First-principles data

Compound & Space group & Case & Method & Result \\
\hline
AgAlO2 & Pna21 & -3.6% biaxial strain in the (001) plane & DFT (PBEsol) & energy relative to the unstrained structure 16.50 meV per atom; avg. in-plane stress (+ = tension) -6.135 GPa \\
ScGaF6 & Fm-3m & - & SOGGA11 & volume 16 Å^3/atom \\